DFT results

Q: What does HSE06 on r2SCAN geometries give for an O atom (bonded to 2 Ga and 1 Zn at 1.83 to 2.08 Å) in a-InGaZnO4 at a low density of 5.24 g/cm³ (quenched, defect-free, sample ID 7) (remark: such values missed their lab check; a learned potential made the glass)?
A: The oxygen-17 quadrupolar coupling C_Q is 4.89 MHz.

Task: estimate the r2SCAN result for an O atom (bonded to 4 In at 2.10 to 2.22 Å) in amorphous In2O3 (defect-free, quenched sample 2) (remark: such values missed their lab check; a learned potential made the glass).
Answer: oxygen-17 quadrupolar coupling C_Q -0.91 MHz and quadrupolar asymmetry 0.56